First-principles data

Formula & Space group & Method & Result \\
\hline
CoF₅Zn & C2/c & r2SCAN+U & electron density of states mass 30 m_e; effective density of conduction states at 300 K 4e+21 per cm³; distance to the next conduction band of its spin 0.00 eV; hole mass 3.9 m_e; hole density of states mass 11 m_e; effective density of valence states at 300 K 9.3e+20 per cm³ \\
K2AuAsI6 & R3 & r2SCAN+rVV10 & nearest neighbours (Au–I) 2.69 Å; nearest neighbours (As–I) 2.74 Å; nearest neighbours (K–I) 3.47 Å \\